Computed values

| crystal | space group | system | measured | method | remark | theoretical band gap [eV] |
|---|---|---|---|---|---|---|
| Ge4Ga4Bi4Se3S | P3m1 | - | - | r²SCAN+D3(BJ) | - | 0.38 |
| (110) ordered InTe0.5S0.5 surface | Pmn2_1 | 12.5 Å thick film | - | HSE06 | doubtful | 1.63 |
| (100) ordered Ca3Ga0.5Al0.5 surface | I4/mmm | 5.2 Å thick film | - | HSE06 | - | 0.00 |
| (10-10) Pt3Pd2Zn4 surface | P-3m1 | 11.1 Å thick film | - | HSE06 | - | 0.00 |
| Mg3TiRh4 | R-3m | - | - | PBEsol | - | 0.00 |
| (11-20) ordered LaIn0.25Ga0.75 surface | R-3m | 10.6 Å thick film | - | HSE06 | - | 0.00 |
| Nb2O5 | Pmmn | - | Nb2O5 (amorphous): band gap = 3.4 eV | optB86b-vdW | - | 2.31 |
| (110) Ir2ZnAl surface | Fm-3m | 10.6 Å thick film | - | HISS+SOC | - | 0.00 |